| crystal | symmetry | system | method | remark | result |
|---|---|---|---|---|---|
| cubic iridium (Ir) | Fm-3m, cubic | sheared along [1-10] on (110), cell otherwise free to relax | r2SCAN meta-GGA | past the first instability in r2SCAN | stiffness of the softest long-wavelength acoustic wave (at 14% shear strain) 123.8 GPa; stiffness of the softest long-wavelength acoustic wave (at 24.5% shear strain) -76.6 GPa |
| pseudomorphic Si0.25Ge0.75(001)-2×1 on the Si lattice (−3.0% strain), with co-adsorbed H on sites surrounding the reaction site | - | reaction SiHCl3(g) → SiHCl2* + Cl* (dissociative adsorption) at the two atoms of one dimer (bare Si and bare Si), 2.36 nm² surface cell | transition-state theory on rev-vdW-DF2//r2SCAN+rVV10 | r2SCAN+rVV10 missed its lab check on barriers; a barrierless path may exist; one random arrangement of the alloy | log10 of the rate of crossing the barrier in s⁻¹ (from the gas at 1 Torr, per free site, 300 °C) 1.5; log10 of the rate of crossing the barrier in s⁻¹ (from the gas at 1 Torr, per free site, 400 °C) 1.4; log10 of the rate of crossing the barrier in s⁻¹ (from the gas at 1 Torr, per free site, 500 °C) 1.4; log10 of the rate constant of crossing the barrier in s⁻¹ (from the adsorbed state, 300 °C) 9.5; log10 of the rate constant of crossing the barrier in s⁻¹ (from the adsorbed state, 400 °C) 9.9; log10 of the rate constant of crossing the barrier in s⁻¹ (from the adsorbed state, 500 °C) 10.1 |
| Al self-diffusion along the coherent interface of Al(111) with Ti-terminated TiN(111) | - | coincidence-site match of 1:1 surface cells, θ = 0°, TiN strain -5.6%, -5.6% | DFT (PBEsol) | the same calculation in r2SCAN missed its lab check; an idealized interface | activation energy including any defect formation (along [-101]) 1.39 eV; activation energy including any defect formation (along [1-21]) 1.39 eV |
| amorphous InGaZnO4 | - | O atom (bonded to 2 In and 1 Ga at 1.81 to 2.10 Å), defect-free, quenched sample 8 | LAK on r2SCAN geometries | such values missed their lab check; a learned potential made the glass | quadrupole coupling C_Q of ¹⁷O 5.24 MHz |
| otherwise hydrogen-covered silicon (110) face | - | band of the Si-H stretch of SiH bonded to three Si (2 modes per cell) at the reacting site before the step SiH3Cl(g) → SiH3* + Cl* (at two bonded surface atoms (bare Si and bare Si)), cell area 1.3 nm² | r2SCAN+rVV10 | not checked against measurements; this method's intensities are noisy on Si and Ge, and weak ones by twofold or more | infrared intensity (per cell, field normal to the surface) 19 km/mol |
| gas-phase reaction Al(iPr-amd)(CH3)2 → Al(CH3CH(CH3)NC(CH3)NCHCH3)(CH3)2 + CH3 | - | iPr-amd: N,N'-diisopropylacetamidinate | r2SCAN-D4//PBE0-D3(BJ) | not checked against measurements | reaction enthalpy at 298 K 281.6 kJ/mol |
| Ga-substituted wurtzite Al0.75Sc0.25N (8.33% cation-site substitution) | - | (0001) thin film under +2% biaxial strain, one quasirandom Al32Sc12Ga4N48 supercell, monodomain state | r2SCAN meta-GGA | not checked against measurements | elastic constant C11 304 GPa; elastic constant C12 126 GPa; elastic constant C13 121 GPa; elastic constant C33 210 GPa; elastic constant C44 114 GPa |
| gallium-doped ZrO2 in the polar Pca2_1 phase, Ga on 6.25% of cation sites with compensating V_O on 1.56% of O sites | - | biaxially strained (-1%) (111) film, one Zr30Ga2O63 special quasi-random supercell, monodomain state, direction 1 the long axis and direction 3 the polar axis, with P measured from fluorite | DFT (PBEsol) | not checked against measurements; the polar phase is strongly distorted; functionals disagree widely | piezoelectric constant e33 -1.48 C/m² |
| gallium arsenide (GaAs) | F-43m, cubic | ordered alloy with Al substituting for 1 of 4 Ga atoms, Ga3AlAs4 (P-43m), uncharged cell, pure shear stress on (111) along [11-2], other stresses zero | RPBE | - | true shear stress (at 21% shear strain) 4.65 GPa; true shear stress (at 24.5% shear strain) 5.02 GPa; true shear stress (at 28% shear strain) 5.23 GPa; true shear stress (at 31.5% shear strain) 5.33 GPa; true shear stress (at 35% shear strain) 5.29 GPa; true shear stress (at 38.5% shear strain) 5.17 GPa |
| amorphous oxide with a metal composition of In:Ga:Zn = 1:4:1 | - | O atom (bonded to 2 In, 1 Ga and 1 Zn at 2.03 to 2.21 Å), quenched structure 2, no defects | r2SCAN meta-GGA | such values missed their lab check; a learned potential made the glass | quadrupole coupling C_Q of ¹⁷O -3.52 MHz; field-gradient asymmetry η 0.58 |
| gas-phase dissociative electron attachment e⁻ + InMe2(nPr) → InMe(nPr) + CH3⁻ | - | - | ωB97M-V//ωB97X-D3(BJ) | not checked against measurements | thermochemical threshold energy at 0 K 2.68 eV |
| gas-phase dissociation Et2S2 → CH3CH2SSCH2CH2 + H | - | parent molecule: diethyl disulfide | CCSD(T)//ωB97X-D3(BJ) | not checked against measurements | bond dissociation energy at 0 K 4.26 eV |
| aqueous cleavage of the Si-O bond of SiF3-OB(OH)3⁻ (a cluster model of borosilicate glass) by F⁻ | - | 3 additional explicit waters, etchant concentration 1 mol/L, associative mechanism, alternative to the lowest-energy path located | PBE0-D3(BJ)/SMD//B3LYP-D4 | this method missed its lab check; continuum solvation is poor at so high a charge | Gibbs energy barrier at 25 °C (largest rise from the reactants or any minimum reached first) 50.2 kJ/mol |
| *MoOBr → *MoO + *Br on t-MoSi2(112) (tetragonal phase, Si-terminated) | - | - | r2SCAN+rVV10//rev-vdW-DF2 | the same calculation in rev-vdW-DF2 missed its lab check | activation barrier from the adsorbed reactant 0.63 eV |
| otherwise hydrogen-covered germanium (001)-(2×1) surface | - | reaction SiH2Cl2(g) → SiHCl2* + H* (dissociative adsorption) at the two atoms of one dimer (bare Ge and bare Ge), 2.56 nm² surface cell | RPBE//r2SCAN+rVV10 | r2SCAN+rVV10 missed its lab check on barriers | activation barrier (from the adsorbed state) 0.52 eV; transition-state energy (relative to the separated reactants) 0.73 eV; reverse barrier 1.61 eV; overall barrier (largest rise from any state to a later one) 0.73 eV |
| gaseous GaMe2Br⁺ | - | doublet, cation of: bromodimethylgallium | ωB97X-D3(BJ) | - | highest Hirshfeld spin population on one methyl ligand 0.68; Hirshfeld spin population on the Br atom 0.08 |
| uncharged aqueous species [VF5(H2O)] | - | six-coordinate octahedral, total spin 0 | B3LYP-D4/C-PCM with no outer waters | - | highest harmonic wavenumber 3787 cm-1 |
| w-aluminum nitride | - | B on the N site, B relaxed into a vacancy–B_i-like complex with q = +4, phonon–electron scattering omitted, directional avg. | PBEsol (partly with r2SCAN force constants) + T-matrix and Boltzmann transport | the same calculation in r2SCAN missed its lab check on dopants that give free carriers; the defect's scattering is probably a little low | lattice thermal conductivity at 300 K (1e17 defects/cm³) 311 W/(m K); lattice thermal conductivity at 300 K (1e18 defects/cm³) 299 W/(m K); lattice thermal conductivity at 300 K (1e19 defects/cm³) 227 W/(m K); lattice thermal conductivity at 300 K (1e20 defects/cm³) 98.9 W/(m K); lattice thermal conductivity at 300 K (1e21 defects/cm³) 31.6 W/(m K) |
| single K atom on freestanding 1H-TaS2 monolayer with one S vacancy in the top S layer | - | - | RPBE on rev-vdW-DF2 geometries | the same calculation in r2SCAN+rVV10 missed its lab check; a site away from the opening is lower | binding energy (at its deepest site, against the free atom, positive if bound) 2.68 eV; energy relative to an adatom on the pristine sheet (at its deepest site) 0.32 eV |
| orthorhombic nickel monosilicide (NiSi) | Pnma, orthorhombic | H bound to the Ni vacancy, hydrogen with 1 Ni and 1 Si in its coordination shell | r2SCAN meta-GGA | - | vibrational energy ħω of H in the fixed host (lowest of three modes) 60 meV; vibrational energy ħω of H in the fixed host (middle of three modes) 103 meV; vibrational energy ħω of H in the fixed host (highest of three modes) 196 meV |
| gaseous AlCl(AsH3) | - | name: (arsine)chloroaluminium | binary-encounter-Bethe (BEB) theory on Hartree-Fock orbitals with an ωB97M-V threshold | not checked against measurements | electron-impact ionization rate coefficient (Maxwellian electrons, kT = 2 eV) 6.9e-16 m³/s; electron-impact ionization rate coefficient (Maxwellian electrons, kT = 3 eV) 4.5e-15 m³/s; electron-impact ionization rate coefficient (Maxwellian electrons, kT = 5 eV) 2.4e-14 m³/s; electron-impact ionization rate coefficient (Maxwellian electrons, kT = 10 eV) 1.1e-13 m³/s |
| a free-standing (100) film of 6 cation layers cut from antipolar orthorhombic (Pbca) HfO2 | - | indexed on a 10.0 × 5.2 × 5.0 Å cell, with 4 H2O taken up on each face per 26 Å² cell | r2SCAN on r2SCAN+rVV10 geometries | not checked against measurements | energy relative to the bulk monoclinic (P21/c) phase and free H2O at 0 K -203.4 meV per cation; energy of the crystal that it was cut from relative to the bulk monoclinic (P21/c) phase 44.1 meV per cation |
| reaction W(CO)2(N2)(g) → W(CO)2(g) + N2(g) | - | - | CCSD(T)//ωB97X-D3(BJ) | not checked against measurements; some of this molecule's thresholds have a large triples correction | bond dissociation energy at 0 K 1.33 eV |
| tetragonal iridium oxide (IrO2) | P42/mnm, tetragonal | rutile-type structure, in tension along [100], other stresses relaxed | r2SCAN meta-GGA | not checked against measurements; run without spin, though a magnetic state lies lower at the highest stress | engineering tensile strain at the peak stress 32.5 % |
| dissociation of SbO2Cl into SbOCl and O in the gas phase | - | - | CCSD(T)//ωB97X-D3(BJ) | not checked against measurements | bond dissociation energy at 0 K 2.29 eV |
| reactant complex of the gas-phase protolysis Ir(acac)(CO)2 + HN(CH3)2 → Ir(N(CH3)2)(CO)2 + Hacac | - | singlet; Hacac: acetylacetone (enol), acac: acetylacetonate | PBE0-D3(BJ)//ωB97X-D3(BJ) | not checked against measurements | enthalpy at 298 K relative to the separated reactants -17.5 kJ/mol |
| aluminum-doped Hf0.5Zr0.5O2 in the polar Pca2_1 phase, Al on 6.25% of cation sites with compensating V_O on 1.56% of O sites | - | biaxially strained (-3%) (001) film, one Hf15Zr15Al2O63 special quasi-random supercell, monodomain state, direction 1 the long axis and direction 3 the polar axis, with P measured from fluorite | r2SCAN meta-GGA | not checked against measurements | elastic constant C44 75 GPa; elastic constant C55 79 GPa; elastic constant C66 128 GPa |
| the gas-phase dissociation SiCl3(NHMe)⁺ → SiCl2(NHMe) + Cl⁺ | - | - | ωB97M-V//ωB97X-D3(BJ) | not checked against measurements | dissociation energy at 0 K 8.66 eV |
| zinc-blende GeSi | - | Pd on the Si site, chemical potentials referenced to the elemental phases | HSE06 hybrid DFT | a hybrid suits this metal reservoir poorly; not checked against measurements | formation energy with Fermi level in mid gap 1.10 eV; most stable charge with Fermi level in mid gap 0.00 e; formation energy with Fermi level at valence band top (charge 0) 1.10 eV; formation energy with Fermi level at valence band top (charge -1) 1.86 eV |
| aqueous [Ge(C6H4O2)(OH)4]²⁻ | - | octahedral, singlet, ligand bound by 2 phenolic O; ligand, in any protonation state: catecholate | B3LYP-D4/C-PCM with 12 explicit outer waters | - | mean bond length from Ge to the ligand's phenolic O 1.958 Å; mean bond length from Ge to hydroxide 1.896 Å; number of hydrogen bonds donated to the outer waters 2; number of hydrogen bonds accepted from the outer waters 8 |
| densified a-SiO2 | - | one HF molecule, lowest-energy site in one cell, centered 2.53 Å from the nearest atom of the pristine glass, shortest contact H–O 1.63 Å | r2SCAN on r2SCAN+rVV10 geometries | not checked against measurements; the glass is a bond-switching model | solution energy (from the free gas, negative if bound) -0.30 eV |
| bare TiN(100) | - | reaction Ru(chd)(CO)3 → C9H7O3Ru* + H* (by C-H scission, on the surface's metal atoms; Ru(chd)(CO)3 = tricarbonyl(1,3-cyclohexadiene)ruthenium) at a full inhibitor layer of butanal (bound by butanal → C4H7O* + ½ H2; 5.6 per nm²), less one molecule per cell,, 1.78 nm² cell | rev-vdW-DF2//r2SCAN+rVV10 | not checked against measurements; a product has no bond to the surface, and might desorb | reaction energy (from the separated reactants to the adsorbed products) 1.69 eV |